{"formula": "Ag2GaAl6(100)", "sg": "C2/m, no. 12", "case": "d_slab = 16.9 Å", "xc": "HSE06 hybrid DFT", "D(E) averaged from about 0.2 eV below to about 0.2 eV above E_F [states/eV per atom]": 0.380}
{"formula": "TaNb4Ga3(101)", "sg": "I4/mcm, no. 140", "case": "d_slab = 4.5 Å", "xc": "r2SCAN meta-GGA", "remark": "doubtful: the average over energy may be far from the value at the Fermi level itself, and can even change the other way", "D(E) averaged from about 0.2 eV below to about 0.2 eV above E_F [states/eV per atom]": 0.757}
{"formula": "Ba2NiP(11-20)", "sg": "R3m, no. 160", "case": "d_slab = 6.1 Å", "xc": "HSE06 hybrid DFT", "D(E) averaged from about 0.2 eV below to about 0.2 eV above E_F [states/eV per atom]": 0.489}
{"formula": "Nb3W", "sg": "R-3m, no. 166", "xc": "r²SCAN+SOC", "D(E) averaged from about 0.2 eV below to about 0.2 eV above E_F [states/eV per atom]": 1.119, "avg. Fermi velocity v_F [10⁵ m/s]": 5.551}
{"formula": "V3Mo8(100)", "sg": "C2/m, no. 12", "case": "d_slab = 14.1 Å", "xc": "BEEF-vdW", "D(E) averaged from about 0.2 eV below to about 0.2 eV above E_F [states/eV per atom]": 0.792}
{"formula": "TaNi5(100)", "sg": "Cmmm, no. 65", "case": "d_slab = 9.0 Å", "xc": "HSE06 hybrid DFT", "D(E) averaged from about 0.2 eV below to about 0.2 eV above E_F [states/eV per atom]": 0.422}
{"formula": "Y3PSe2", "case": "(10-10) film, about 14 Å thick ({211} on the underlying cubic axes), with La for the outermost Y", "xc": "r2SCAN meta-GGA", "D(E) averaged from about 0.2 eV below to about 0.2 eV above E_F [states/eV per atom]": 0.385}
{"formula": "Ag2Cu", "sg": "Fmmm", "case": "(110) surface, 7.6 Å film", "xc": "HSE06 hybrid DFT", "D(E) averaged from about 0.2 eV below to about 0.2 eV above E_F [states/eV per atom]": 0.257}
{"formula": "CaZn2GaSi(100)", "sg": "I-4m2, no. 119", "case": "d_slab = 6.0 Å", "xc": "mBEEF", "remark": "doubtful", "D(E) averaged from about 0.2 eV below to about 0.2 eV above E_F [states/eV per atom]": 0.384}
{"formula": "SrMgPtGa2(100)", "sg": "Imm2, no. 44", "case": "d_slab = 6.5 Å", "xc": "TM", "D(E) averaged from about 0.2 eV below to about 0.2 eV above E_F [states/eV per atom]": 0.615}
{"formula": "TiWMoAl(110)", "sg": "F-43m, no. 216", "case": "d_slab = 6.6 Å", "xc": "SOGGA", "D(E) averaged from about 0.2 eV below to about 0.2 eV above E_F [states/eV per atom]": 0.902}
{"formula": "Nb2Co", "sg": "I4/mcm, no. 140", "xc": "DFT-LDA", "D(E) averaged from about 0.2 eV below to about 0.2 eV above E_F [states/eV per atom]": 0.918}
{"formula": "Pd2AgSn", "sg": "Fm-3m", "case": "(110) surface, 4.5 Å film", "xc": "DFT-LDA", "D(E) averaged from about 0.2 eV below to about 0.2 eV above E_F [states/eV per atom]": 0.451}
{"formula": "Mg5Zn(110)", "sg": "P4/mmm, no. 123", "case": "d_slab = 11.2 Å", "xc": "HSE06 hybrid DFT", "D(E) averaged from about 0.2 eV below to about 0.2 eV above E_F [states/eV per atom]": 0.432}
{"formula": "Zr3Fe2Cu(110)", "sg": "P4/mmm, no. 123", "case": "d_slab = 8.8 Å", "xc": "HSE06 hybrid DFT", "D(E) averaged from about 0.2 eV below to about 0.2 eV above E_F [states/eV per atom]": 0.560}
{"formula": "Ta2PdAl3", "sg": "P63/mmc", "case": "(10-10) surface, 4.5 Å film", "xc": "r²SCAN+SOC", "D(E) averaged from about 0.2 eV below to about 0.2 eV above E_F [states/eV per atom]": 0.865}
{"formula": "BaCa4Zn(110)", "sg": "P4/mmm, no. 123", "case": "d_slab = 5.4 Å", "xc": "r2SCAN meta-GGA", "remark": "doubtful", "D(E) averaged from about 0.2 eV below to about 0.2 eV above E_F [states/eV per atom]": 1.189}
{"formula": "SrSc4Zn5", "case": "thin (110)-oriented layer, thickness ≈ 7 Å, indices referred to the ordered cell", "xc": "r2SCAN meta-GGA", "D(E) averaged from about 0.2 eV below to about 0.2 eV above E_F [states/eV per atom]": 0.781}
{"formula": "Sr3In4Ge2", "sg": "C2/m", "xc": "HSE06 hybrid DFT", "D(E) averaged from about 0.2 eV below to about 0.2 eV above E_F [states/eV per atom]": 0.173}
{"formula": "GdLa2O3(10-10)", "sg": "P-3m1, no. 164", "case": "d_slab = 9.2 Å", "xc": "r2SCAN meta-GGA", "D(E) averaged from about 0.2 eV below to about 0.2 eV above E_F [states/eV per atom]": 0.305, "spin polarization near E_F [%]": 13.02}
{"formula": "ZrNbN", "sg": "P4/nmm", "case": "(100) surface, 8.2 Å film", "xc": "r2SCAN meta-GGA", "D(E) averaged from about 0.2 eV below to about 0.2 eV above E_F [states/eV per atom]": 0.650}
{"formula": "Ni2MnGa(100)", "sg": "I4/mmm, no. 139", "case": "d_slab = 7.5 Å", "xc": "MS0", "D(E) averaged from about 0.2 eV below to about 0.2 eV above E_F [states/eV per atom]": 0.554, "spin polarization near E_F [%]": -31.40, "maximum spin magnetic moment on a single atom [Bohr magnetons]": 4.129}
{"formula": "YSc2CuAl3Ge2", "sg": "Amm2, no. 38", "xc": "r2SCAN meta-GGA", "D(E) averaged from about 0.2 eV below to about 0.2 eV above E_F [states/eV per atom]": 0.445}
{"formula": "NbPd7(100)", "sg": "I4/mmm, no. 139", "case": "d_slab = 3.9 Å", "xc": "HSE06 hybrid DFT", "D(E) averaged from about 0.2 eV below to about 0.2 eV above E_F [states/eV per atom]": 0.292}
{"formula": "BaZnIn", "sg": "C2/m", "case": "(010) surface, 10.0 Å film", "xc": "TM", "D(E) averaged from about 0.2 eV below to about 0.2 eV above E_F [states/eV per atom]": 0.692}
{"formula": "MoPt3Cu2", "sg": "P4/mmm, no. 123", "xc": "OFR2", "D(E) averaged from about 0.2 eV below to about 0.2 eV above E_F [states/eV per atom]": 0.618}
{"formula": "Ba5As2(001)", "sg": "C2/c, no. 15", "case": "d_slab = 4.3 Å", "xc": "DFT (PBEsol)", "D(E) averaged from about 0.2 eV below to about 0.2 eV above E_F [states/eV per atom]": 1.217}
{"formula": "Hf4C3N(110)", "sg": "P4/mmm, no. 123", "case": "d_slab = 9.2 Å", "xc": "SOGGA", "D(E) averaged from about 0.2 eV below to about 0.2 eV above E_F [states/eV per atom]": 0.170}
{"formula": "Pd3Al", "sg": "I4/mcm, no. 140", "xc": "DFT (PBEsol)", "D(E) averaged from about 0.2 eV below to about 0.2 eV above E_F [states/eV per atom]": 0.540, "isotropic shear modulus μ (Hill approximation) [GPa]": 50.02, "aggregate Young's modulus Y (VRH) [GPa]": 137.7, "C11 [GPa]": 299.8, "C12 [GPa]": 103.0, "C13 [GPa]": 156.4}
{"formula": "NbNiGe(100)", "sg": "Pnma, no. 62", "case": "d_slab = 6.2 Å", "xc": "r²SCAN+rVV10", "D(E) averaged from about 0.2 eV below to about 0.2 eV above E_F [states/eV per atom]": 1.062}
{"formula": "Ti3GaC(110)", "sg": "C2/m, no. 12", "case": "d_slab = 5.9 Å", "xc": "HSE06 hybrid DFT", "D(E) averaged from about 0.2 eV below to about 0.2 eV above E_F [states/eV per atom]": 0.422}
{"formula": "Ta2NbGa2(100)", "sg": "P4/mbm, no. 127", "case": "d_slab = 13.7 Å", "xc": "BEEF-vdW", "D(E) averaged from about 0.2 eV below to about 0.2 eV above E_F [states/eV per atom]": 0.615}